Simulation summary

Formula & Space group & Case & Method & Remark & Result \\
\hline
GeSi$_{4}$C$_{5}$ & C2, monoclinic & - & DFT (r2SCAN) & - & length of lattice vector a 9.930 Å; length of lattice vector b 4.465 Å; length of lattice vector c 7.027 Å \\
wadsleyite (Mg2SiO4) & Imma & C substituting for Si, 1 in 8 & hybrid DFT (HSE06) & - & length of lattice vector a 5.662 Å; length of lattice vector b 11.52 Å; length of lattice vector c 8.237 Å; relative change in volume per atom -0.156 % \\
GeS$_{2}$ & Pc, monoclinic & point defect Si$_{Ge}$ (site 5 of 6), 1 in 12 & DFT-PBEsol & - & length of lattice vector a 6.795 Å; length of lattice vector b 22.44 Å; length of lattice vector c 6.796 Å; ⟨d⟩ from the doped site to its 4 NNs 2.143 Å; relative change in volume per atom -0.459 % \\
Li4TeO5 & P-1 & S substituting for O (site 5 of 5), 1 in 20 & hybrid DFT (HSE06) & - & length of lattice vector a 5.182 Å; length of lattice vector b 5.305 Å; length of lattice vector c 7.832 Å; ⟨d⟩ from the doped site to its 6 NNs 2.363 Å; relative change in volume per atom 5.174 % \\
ZrPbO4 & I41md & - & hybrid DFT (HSE06) & - & length of lattice vector a 6.923 Å; length of lattice vector c 6.666 Å; calculated density 7.535 g/cc; avg. NN distance r$_{NN}$ 2.109 Å; smallest interatomic separation 2.095 Å \\
Cd$_{2}$HgS$_{2}$Se & Cmc2$_{1}$, orthorhombic & - & DFT (r2SCAN) & - & length of lattice vector a 12.69 Å; length of lattice vector b 7.323 Å; length of lattice vector c 6.899 Å \\
hexagonal perovskite Ba$_{5}$Ta$_{4}$O$_{15}$ & - & point defect Na$_{Ba}$ (site 1 of 3), 1 in 5 & DFT-PBEsol & - & length of lattice vector a 5.730 Å; length of lattice vector c 11.69 Å; ⟨d⟩ from the doped site to its 12 NNs 2.830 Å; relative change in volume per atom -1.753 % \\
Na$_{2}$HgSnSe$_{4}$ (sodium mercury tin selenide) & I$\bar{4}$, tetragonal & point defect Ag$_{Hg}$, 1 in 4 & DFT (r2SCAN) & - & length of lattice vector a 6.995 Å; length of lattice vector c 9.636 Å; ⟨d⟩ from the doped site to its 4 NNs 2.567 Å; relative change in volume per atom -4.527 % \\
α-Cu$_{2}$As$_{2}$O$_{7}$ & - & point defect N$_{O}$ (site 1 of 4), 1 in 28 & DFT (r2SCAN) & not the ground state & length of lattice vector a 7.382 Å; length of lattice vector b 8.183 Å; length of lattice vector c 9.831 Å; ⟨d⟩ from the doped site to its 2 NNs 1.753 Å; relative change in volume per atom -0.226 % \\
Mg$_{2}$Pt$_{9}$Sn intermetallic & P4/mmm, tetragonal & - & DFT (r2SCAN) & - & length of lattice vector a 3.953 Å; length of lattice vector c 11.92 Å \\
Mn$_{2}$HfSnO$_{6}$ (manganese hafnium tin oxide) & R3, rhombohedral & point defect In$_{Mn}$ (6-fold site), 1 in 8 & DFT (r2SCAN) & - & length of lattice vector a 5.405 Å; length of lattice vector c 14.27 Å; ⟨d⟩ from the doped site to its 6 NNs 2.291 Å; relative change in volume per atom 1.582 % \\
Co$_{2}$Al$_{2}$Si (cobalt aluminum silicide) & P$\bar{3}$m1, trigonal & point defect Cd$_{Al}$, 1 in 12 & DFT (r2SCAN) & - & length of lattice vector a 3.871 Å; length of lattice vector c 4.959 Å; ⟨d⟩ from the doped site to its 11 NNs 2.702 Å; relative change in volume per atom 1.617 % \\
ZrGeSi$_{2}$O$_{8}$ & Pm, monoclinic & - & DFT (r2SCAN) & - & length of lattice vector a 4.385 Å; length of lattice vector b 2.871 Å; length of lattice vector c 8.957 Å; calculated density 5.125 g/cc; avg. NN distance r$_{NN}$ 1.835 Å; mean separation ⟨d⟩ between zirconium and its 6 closest neighbors 2.059 Å \\
YTl2InBr6 & R3 & Cd substituting for Tl (site 2 of 2), 1 in 6 & DFT-PBEsol & - & length of lattice vector a 7.926 Å; length of lattice vector c 19.98 Å; ⟨d⟩ from the doped site to its 6 NNs 3.076 Å; relative change in volume per atom -2.011 % \\
La$_{4}$Au$_{3}$Cu intermetallic & Pmm2, orthorhombic & - & DFT (r2SCAN) & - & length of lattice vector a 3.974 Å; length of lattice vector b 4.775 Å; length of lattice vector c 11.44 Å; calculated density 9.260 g/cc; avg. NN distance r$_{NN}$ 3.093 Å; mean separation ⟨d⟩ between copper and its 9 closest neighbors 3.123 Å \\
ScAlN2 & Pm & Si substituting for N (site 3 of 6), 1 in 12 & DFT (r2SCAN) & - & length of lattice vector a 5.295 Å; length of lattice vector b 3.183 Å; length of lattice vector c 7.664 Å; ⟨d⟩ from the doped site to its 6 NNs 2.392 Å; relative change in volume per atom 9.242 % \\